{"formula": "Ti", "sg": "P63/mmc", "case": "free-standing 2.9 nm thick (10-11) film, 26 atomic layers, both faces Ti-terminated and cut 0.37 Å above the next layer", "xc": "DFT (r2SCAN)", "remark": "magnetic here, unlike the bulk, perhaps spuriously; functionals differ widely on its moments", "max. site magnetic moment [μB]": 1.12, "algebraically smallest magnetic moment on any atom (largest moment defined as positive) [μB]": -0.14, "sum of local magnetic moments per 26-atom cell [μB]": 3.10}
{"formula": "Ag", "sg": "No. 225", "case": "freestanding (111) thin film (t = 1.19 nm), slab of 5 atomic layers, ordered O adlayer (6.9 atoms/nm²) on the top surface", "xc": "RPBE on rescaled r²SCAN geometries", "max. site magnetic moment [μB]": 0.36, "algebraically smallest magnetic moment on any atom (largest moment defined as positive) [μB]": 0.00, "sum of local magnetic moments per 11-atom cell [μB]": 0.48}
{"formula": "TaN", "sg": "No. 187", "case": "freestanding (0001) thin film (t = 3.03 nm), 21 atomic planes thick, tantalum outermost on each side", "xc": "PBEsol on rescaled r²SCAN geometries", "remark": "functionals differ widely on its moments", "max. site magnetic moment [μB]": 0.00}
{"formula": "AlN", "sg": "P63mc", "case": "cleavage through a sheet of Zn on Al sites in the (10-10) plane, wurtzite structure, 1.62 Zn per nm² or 1 per 4 primitive cells of the plane, neutral cell, cut between atomic planes 1.79 Å apart, with Al and N outermost on both sides", "xc": "DFT (r2SCAN)", "maximum local magnetic moment at large rigid separation [μB]": 0.54}